* C8H12N2O4S2Zn (space group P21): r2SCAN + spin-orbit coupling r2SCAN gap with SOC 4.36 eV